Computed values

A Zn atom (bonded to 5 O at 1.98 to 2.25 Å) in a-Ga-Zn-O (cation ratio Ga:Zn = 1:1) (defect-free, quenched sample 4) was studied in r2SCAN with semicore states (remark: such values missed their lab check; a learned potential made the glass), where its ⁶⁷Zn quadrupole coupling C_Q (eQV_zz/h) equals 14.0 MHz.

A Si-on-Hf antisite in HfSiO₄ (hafnium silicate) [I4₁/amd] (net spin 0 μB at charge 0 and 1 μB at charge -1) was studied in r²SCAN (remark: this method missed its lab check), where its acceptor ionization energy (1−/0) equals 4.32 eV and its transition level ε(1−/0) measured down from the CBM equals 1.67 eV.

the reaction Ni(tmeda)Cl2* → NiCl2* + tmeda* on Al/Ni-terminated NiAl(110) precovered with 6.1 Cl per nm² (1.64 nm² cell, tmeda: tetramethylethylenediamine) was studied in RPBE//rev-vdW-DF2 (remark: the barrier may be too high, as the path starts above the reactants' lowest state; the search may have missed a lower arrangement of the layer; the path may rise further; any barrier to entering the layer is left out; only an estimate, as no saddle converged; may be bound too weakly, as this method favours another spin), where its TS energy vs. gas-phase reactant equals 1.43 eV.

Within r²SCAN, an O atom (bonded to 3 In and 1 Ga; 3.72 Å from the defect) at interstitial H (charge -1; as a hydroxyl; nearest metals Ga at 2.3 Å, Ga at 2.6 Å, In at 2.6 Å, In at 2.9 Å and Ga at 3.1 Å) in amorphous In-Ga oxide (In:Ga = 1:1) (remark: not checked against measurements; a learned potential made the glass; metals trap two of the electrons, and in HSE06 such forms are almost never as stable as charge +1; includes a lasting rearrangement of the glass; without the cell's charged background, about 0.2 eV higher per unit of positive charge; with the core hole its sign may differ) is found to have an initial-state contribution to the O 1s binding energy shift from the average over O atoms in the defect-free film of 0.14 eV and an initial-state O 1s core-level binding energy shift relative to the same atom in the defect-free structure of 0.17 eV.